Computed values

We ran r2SCAN on SnCa6SiO2 [P4/mmm] and found that its formation energy per atom is -1.73 eV atom⁻¹.